With r²SCAN+rVV10, we obtain for the reaction Ru(PhEt)(Et-chd) → Ru(PhEt)* + Et-chd (Ru(PhEt)(Et-chd) = (1-ethyl-1,4-cyclohexadiene)(ethylbenzene)ruthenium) at a full inhibitor layer of acetic acid (bound by AcOH + NH2* → C2H3O2* + NH3; 4.3 per nm²), less one molecule per cell, on amorphous Si3N4 surface with 4.3 NH2 nm⁻² and 4.3 NH nm⁻² (slab cell with a surface area of 1.16 nm²) (remark: not checked against measurements; from a constrained structure, not a true saddle; its edge-sharing tetrahedra may be unusually reactive; one patch of a glass that a learned potential made; the slab has a lower form) an energy of the transition state with respect to the separated reactants of 0.93 eV and a ΔE_TS, inhibited minus uninhibited surface, each at its best site of -0.16 eV.
Calculations on the reaction B-O + NH3 → B-NH2 + H-O of one molecule with one B-O bond in boron-doped amorphous silica (4 B per 15 Si, Si30B8O72 supercell) (mean value for 3 representative bonds) with r²SCAN+rVV10 (remark: barely checked against measurements; the glass is a bond-switching model; probably about 0.2 eV too low, to judge by coupled cluster on molecules) yield a TS energy (relative to the isolated molecule and bare glass) of 0.77 eV.
With ωB97M-V//r²SCAN+rVV10, we obtain for the reaction O-H* + Si2H6 → O-SiH2(SiH3)* + H2 on non-crystalline Al2O3 with 7.2 surface OH groups per square nanometer (slab cell with a surface area of 1.11 nm²) (remark: r2SCAN+rVV10 missed its lab check on barriers; one patch of a glass that a learned potential made; the slab has a lower form) an energy of the transition state with respect to the separated reactants of 0.55 eV.
Calculations on the reaction O-H* + Ru(EtCp)(dmpd) → O-Ru(EtCp)* + Hdmpd (Ru(EtCp)(dmpd) = (2,4-dimethylpentadienyl)(ethylcyclopentadienyl)ruthenium) at a full inhibitor layer of trimethoxy(propyl)silane (bound by Si(nPr)(OMe)3 + H* → SiC5H13O2* + CH4O; 2.8 per nm²) on non-crystalline SiO2 with 4.1 surface OH groups per square nanometer (slab cell with a surface area of 1.45 nm²) with HSE06-D3(BJ)//r²SCAN+rVV10 (remark: not checked against measurements; from a constrained structure, not a true saddle; one patch of a glass that a learned potential made; the slab has a lower form) yield an energy of the transition state with respect to the separated reactants of 3.75 eV, a surface reaction barrier starting from the adsorbed state of 4.43 eV and a ΔE_TS, inhibited minus uninhibited surface, each at its best site of 4.31 eV.
With rev-vdW-DF2//r²SCAN+rVV10, we obtain for the reaction Mo(PhEt)2 → C16H19Mo* + H* (by C-H scission; Mo(PhEt)2 = bis(ethylbenzene)molybdenum) at a full inhibitor layer of acetylacetone (enol) (bound by Hacac → C5H7O2* + ½ H2; 3.3 per nm²) on clean Mo(110) (slab cell with a surface area of 1.54 nm²) (remark: not checked against measurements) an energy of the transition state with respect to the separated reactants of 1.78 eV, a surface reaction barrier starting from the adsorbed state of 2.42 eV, a ΔE_TS, inhibited minus uninhibited surface, each at its best site of 4.87 eV and an adsorbed-product state energy with respect to the isolated reactants of 0.92 eV.
With optB88-vdW//r²SCAN+rVV10, we obtain for the reaction MoO2Cl2 → MoO2Cl* + Cl* at a full inhibitor layer of acetic acid (bound by AcOH → C2H3O2* + ½ H2; 6.8 per nm²) on clean Co(0001) (slab cell with a surface area of 1.47 nm²) (remark: not checked against measurements; the top may be a constrained point on the way into the layer) an energy of the transition state with respect to the separated reactants of 0.37 eV.
Calculations on the reaction Si-Si + NH3 → Si-NH2 + H-Si of one molecule with one Si-Si bond in Si44O66 model of amorphous SiOₓ with x = 1.5 (mean value for 3 representative bonds) with r²SCAN on r²SCAN+rVV10 geometries (remark: barely checked against measurements; the glass is a bond-switching model; probably about 0.2 eV too low, to judge by coupled cluster on molecules; many such bonds gave no path) yield a TS energy (relative to the isolated molecule and bare glass) of 2.80 eV.
With optB88-vdW//r²SCAN+rVV10, we obtain for the reaction O-[C4H12NSi]* + Ru(EtCp)2 → O-Ru(EtCp)* + [C4H12NSi]EtCp* (Ru(EtCp)2 = bis(ethylcyclopentadienyl)ruthenium) at a full inhibitor layer of bis(dimethylamino)dimethylsilane (bound by SiMe2(NMe2)2 + H* → SiC4H12N* + C2H7N; 2.0 per nm²) on non-crystalline TiO2 with 4.1 surface OH groups per square nanometer (slab cell with a surface area of 1.46 nm²) (remark: not checked against measurements; one patch of a glass that a learned potential made) an energy of the transition state with respect to the separated reactants of 2.24 eV, a surface reaction barrier starting from the adsorbed state of 3.27 eV and an adsorbed-product state energy with respect to the isolated reactants of 1.29 eV.
With HSE06-D3(BJ)//r²SCAN+rVV10, we obtain for the reaction O-H* + Hf(MeCp)2Me(OMe) → O-Hf(MeCp)2Me* + MeOH (Hf(MeCp)2Me(OMe) = methoxo(methyl)bis(methylcyclopentadienyl)hafnium) at a full inhibitor layer of aniline (bound by aniline + OH* → C6H6N* + H2O; 4.2 per nm²) on non-crystalline HfO2 with 6.7 surface OH groups per square nanometer (slab cell with a surface area of 1.19 nm²) (remark: not checked against measurements; a surface atom is drawn up, over an unknown barrier; from a constrained structure, not a true saddle; one patch of a glass that a learned potential made) an energy of the transition state with respect to the separated reactants of 2.98 eV, a surface reaction barrier starting from the adsorbed state of 3.83 eV and a ΔE_TS, inhibited minus uninhibited surface, each at its best site of 3.83 eV.
With r²SCAN on r²SCAN+rVV10 geometries, we obtain for the reaction P-O + H2 → P-H + H-O of one molecule with one P-O bond in amorphous Si28B6P4O75 (BPSG, 3 B : 2 P : 14 Si) (mean value for 3 representative bonds) (remark: barely checked against measurements; the glass is a bond-switching model; probably about 0.2 eV too low, to judge by coupled cluster on molecules; the H passes by way of another atom; at some sites a higher saddle may lie on the way) a TS energy (relative to the isolated molecule and bare glass) of 2.26 eV and an E_act with respect to the molecule's most favorable state next to the bond of 2.15 eV.
With optB88-vdW//r²SCAN+rVV10, we obtain for the reaction Ru(tmm)(CO)3 → Ru(CO)3* + tmm* (Ru(tmm)(CO)3 = tricarbonyl(trimethylenemethane)ruthenium) at a full inhibitor layer of benzenethiol (bound by PhSH → C6H5S* + ½ H2; 5.4 per nm²), less one molecule per cell, on clean Cu(111) (slab cell with a surface area of 1.48 nm²) (remark: not checked against measurements; a lower path may exist; includes a rearrangement of the surface; the inhibitors move aside, over an unknown barrier; the top may be a constrained point on the way into the layer) an energy of the transition state with respect to the separated reactants of 3.94 eV and a ΔE_TS, inhibited minus uninhibited surface, each at its best site of 4.04 eV.
Calculations on the reaction Hf(NMe2)4 → Hf(NMe2)3* + NMe2* (Hf(NMe2)4 = tetrakis(dimethylamido)hafnium) at a full inhibitor layer of hexanethiol (bound by HexSH → C6H13S* + ½ H2; 5.7 per nm²), less one molecule per cell, on bare Ru(0001) (1.57 nm² cell) with r²SCAN+rVV10 (remark: not checked against measurements; a structure isn't fully relaxed; from a constrained structure, not a true saddle) yield an energy of the transition state with respect to the separated reactants of 5.76 eV, a surface reaction barrier starting from the adsorbed state of 6.47 eV and a ΔE_TS, inhibited minus uninhibited surface, each at its best site of 8.96 eV.
With r²SCAN+rVV10, we obtain for the reaction Mo(CO)6 → Mo(CO)5* + CO* at a full inhibitor layer of trichloro(propyl)silane (bound by Si(nPr)Cl3 → SiC3H7* + 3 Cl*; 1.3 per nm²) on bare W(110) (1.48 nm² cell) (remark: not checked against measurements; an unconfirmed saddle; the inhibitors move aside, over an unknown barrier) an energy of the transition state with respect to the separated reactants of -3.11 eV, a surface reaction barrier starting from the adsorbed state of 0.40 eV and a ΔE_TS, inhibited minus uninhibited surface, each at its best site of 2.49 eV.
With HSE06-D3(BJ)//r²SCAN+rVV10, we obtain for the reaction Ru(PhEt)(Et-chd) → Ru(PhEt)* + Et-chd (Ru(PhEt)(Et-chd) = (1-ethyl-1,4-cyclohexadiene)(ethylbenzene)ruthenium) on OH-terminated a-WO3 (4.1 OH/nm²) as a model for tungsten native oxide (slab cell with a surface area of 1.46 nm²) (remark: r2SCAN+rVV10 missed its lab check on barriers; a lower path may exist; from a constrained structure, not a true saddle; its electronic state is in doubt; may be too low, as electrons probably enter the slab's coarsely sampled conduction band; one patch of a glass that a learned potential made) an energy of the transition state with respect to the separated reactants of 0.09 eV.
With rev-vdW-DF2//r²SCAN+rVV10, we obtain for the reaction AsH3(g) → AsH2* + H* (dissociative adsorption; AsH2 goes to the Ga atom and H to the Si atom) at the two atoms of one dimer (bare Si and bare Ga) on bare silicon (001) wafer surface, 2×1 reconstructed (lateral cell area of 2.36 nm²) (remark: r2SCAN+rVV10 missed its lab check on barriers; a lower path may exist) an E_TS − E(separated reactants) of 0.06 eV and a reverse activation energy of 1.65 eV.
Calculations on the reaction Si-N + CH3OH → Si-OCH3 + H-N of one molecule with one Si-N bond in Si44N62H26 supercell representing amorphous SiN:H with 20 at% H (single representative site, r(Si–N) = 1.76 Å, 4 N on the attacked Si, 1 H + 2 Si on the leaving N, angles to the bond 103°/121°) with rev-vdW-DF2 on r²SCAN+rVV10 geometries (remark: barely checked against measurements; the glass is a bond-switching model; probably about 0.2 eV too low, to judge by coupled cluster on molecules; the attacked bond doesn't fully break) yield a TS energy (relative to the isolated molecule and bare glass) of 2.60 eV.
Calculations on the reaction Si-O + HF → Si-F + H-O of one molecule with one Si-O bond in amorphous SiO2 (OH/Si = 1/6, modeled as Si36O75H6) (scissile bond of 1.62 Å chosen to give a low-energy product, attacked Si center 4-fold coordinated by O, departing O 2-fold by Si with a bond angle of 138°) with rev-vdW-DF2 on r²SCAN+rVV10 geometries (remark: barely checked against measurements; the glass is a bond-switching model; probably about 0.2 eV too low, to judge by coupled cluster on molecules) yield a TS energy (relative to the isolated molecule and bare glass) of 0.75 eV and an E_act with respect to the molecule's most favorable state next to the bond of 1.29 eV.
With r²SCAN+rVV10, we obtain for the reaction Si-O + NH3 → Si-NH2 + H-O of one molecule with one Si-O bond in Si4O5N2 in non-crystalline form (single typical site: bond length 1.61 Å, Si under attack with 3 O and 1 N neighbors, departing O with 2 Si neighbors and a bond angle of 131°) (remark: barely checked against measurements; a learned potential made the glass; probably about 0.2 eV too low, to judge by coupled cluster on molecules; the attacked bond doesn't fully break) a TS energy (relative to the isolated molecule and bare glass) of 1.85 eV and an E_act with respect to the molecule's most favorable state next to the bond of 1.78 eV.
With r²SCAN+rVV10, we obtain for the reaction Ru(C6H6)(chd) → Ru(chd)* + C6H6* (Ru(C6H6)(chd) = (benzene)(1,3-cyclohexadiene)ruthenium) at a full inhibitor layer of bis(dimethylamino)dimethylsilane (bound by SiMe2(NMe2)2 → SiC4H12N* + C2H6N*; 1.1 per nm²), less one molecule per cell, on TiN(100) (clean surface) (slab cell with a surface area of 1.78 nm²) (remark: not checked against measurements; from a constrained structure, not a true saddle) an energy of the transition state with respect to the separated reactants of -0.40 eV, a surface reaction barrier starting from the adsorbed state of 0.57 eV and a ΔE_TS, inhibited minus uninhibited surface, each at its best site of 0.57 eV.
With PBE0-D3(BJ) on r²SCAN+rVV10 geometries, we obtain for the reaction Si-CH3 + NH3 → Si-NH2 + CH4 of one molecule with one Si-CH3 bond in methylated silica glass (SiCOH) with three Si atoms for every two methyl groups (simulation cell Si27C18O45H54) (lowest value found among bonds of this type) (remark: barely checked against measurements; the glass is a bond-switching model; probably about 0.2 eV too low, to judge by coupled cluster on molecules) a TS energy (relative to the isolated molecule and bare glass) of 1.85 eV.
With r²SCAN+rVV10, we obtain for the reaction In-O + H2O → In-OH + H-O of one molecule with one In-O bond in In2O3 in non-crystalline form (one typical reaction site, bond length 2.23 Å, first shell of the attacked In: 6 O, of the leaving O: 4 In at 101°, 103° and 114° to the bond) (remark: barely checked against measurements; a learned potential made the glass; other bonds change too; probably about 0.2 eV too low, to judge by coupled cluster on molecules; the search is unsure in glasses with a metal; includes a lasting rearrangement of the glass) a TS energy (relative to the isolated molecule and bare glass) of 1.25 eV.
Calculations on the reaction Ru(tmm)(CO)3 → Ru(tmm)(CO)2* + CO (Ru(tmm)(CO)3 = tricarbonyl(trimethylenemethane)ruthenium) at a full inhibitor layer of butanethiol (bound by BuSH + OH* → C4H9S* + H2O; 3.1 per nm²), less one molecule per cell, on non-crystalline Ta2O5 with 4.7 surface OH groups per square nanometer (slab cell with a surface area of 1.27 nm²) with r²SCAN+rVV10 (remark: not checked against measurements; an unconfirmed saddle; one patch of a glass that a learned potential made; the slab has a lower form) yield an energy of the transition state with respect to the separated reactants of 1.26 eV, a surface reaction barrier starting from the adsorbed state of 2.24 eV and a ΔE_TS, inhibited minus uninhibited surface, each at its best site of 0.57 eV.
With r²SCAN on r²SCAN+rVV10 geometries, we obtain for the reaction Si-Si + HF → Si-F + H-Si of one molecule with one Si-Si bond in hydrogenated amorphous silicon carbide (a-SiC:H, 42 at.% H, Si40C44H60 cell) (at one 2.48 Å bond picked as typical, with the attacked Si bonded to 3 C and 1 Si, and the leaving Si to 3 C and 1 Si at angles of 99°, 107° and 110° to the bond) (remark: barely checked against measurements; the glass is a bond-switching model; other bonds change too; probably about 0.2 eV too low, to judge by coupled cluster on molecules; the highest of 2 saddles) a TS energy (relative to the isolated molecule and bare glass) of 1.92 eV and an E_act with respect to the molecule's most favorable state next to the bond of 2.19 eV.
Calculations on the reaction O-H* + SiMe3(NMe2) → O-SiMe3* + HNMe2 (SiMe3(NMe2) = (dimethylamino)trimethylsilane) on OH/4H-SiC(0001) (one OH on every first-layer Si) (slab cell with a surface area of 0.98 nm²) with ωB97M-V//r²SCAN+rVV10 with a CCSD(T) cluster correction (remark: r2SCAN+rVV10 missed its lab check on barriers; a higher saddle may lie on the way; on the hexagonally stacked one of this polytype's two terraces) yield an energy of the transition state with respect to the separated reactants of 0.90 eV.